DFT results

According to DFT (r2SCAN), Tl₃AsS₄ (I-43m) has an electronic permittivity by r2SCAN of 6.73.